Simulation summary

Task: estimate the harmonic transition-state theory on optB88-vdW//rev-vdW-DF2 result for NH3* + O* → NH2* + OH* on Ru(0001) (5.9 O/nm² precoverage) (simulation cell of 1.02 nm² in the surface plane) (remark: the same calculation in rev-vdW-DF2 missed its lab check on clean surfaces' barriers).
Answer: base-10 logarithm of the per-site forward rate constant in s⁻¹ at 200 °C and unit coverages 0.2, base-10 logarithm of the per-site forward rate constant in s⁻¹ at 300 °C and unit coverages 2.5, base-10 logarithm of the per-site forward rate constant in s⁻¹ at 400 °C and unit coverages 4.1 and log10 of the reverse reaction rate per site in s⁻¹ at unit coverages and 300 °C 9.8

Q: What does harmonic transition-state theory on r²SCAN+rVV10//rev-vdW-DF2 give for Mo(acac)2* + O* → Mo(CH3C(O)CHC(CH2)O)(acac)* + OH* on Mo(321) (acac: acetylacetonate) (remark: the same calculation in rev-vdW-DF2 missed its lab check on barriers)?
A: The base-10 logarithm of the per-site forward rate constant in s⁻¹ at 200 °C and unit coverages is 2.8, the base-10 logarithm of the per-site forward rate constant in s⁻¹ at 300 °C and unit coverages is 4.6, the base-10 logarithm of the per-site forward rate constant in s⁻¹ at 400 °C and unit coverages is 5.8 and the log10 of the reverse reaction rate per site in s⁻¹ at unit coverages and 300 °C is 3.4.

Q: What does harmonic transition-state theory on rev-vdW-DF2 give for the reaction CH2CHCHCHO* + O* → CH2CHCHCO* + OH* on the Ir(211) surface (remark: this method missed its lab check on barriers; a much lower path may exist)?
A: The base-10 logarithm of the per-site forward rate constant in s⁻¹ at 200 °C and unit coverages is -10.6, the base-10 logarithm of the per-site forward rate constant in s⁻¹ at 300 °C and unit coverages is -6.5, the base-10 logarithm of the per-site forward rate constant in s⁻¹ at 400 °C and unit coverages is -3.6 and the log10 of the reverse reaction rate per site in s⁻¹ at unit coverages and 300 °C is -4.8.

Task: estimate the harmonic transition-state theory on rev-vdW-DF2 result for dissociation of adsorbed SiF2I into SiF2* and I* on Si-terminated NiSi2(111) (remark: this method missed its lab check on barriers).
Answer: 200 °C forward rate constant, log10(k/s⁻¹) 6.0, 300 °C forward rate constant, log10(k/s⁻¹) 7.2, 400 °C forward rate constant, log10(k/s⁻¹) 7.9 and log10 of the reverse reaction rate per site in s⁻¹ at unit coverages and 300 °C 7.2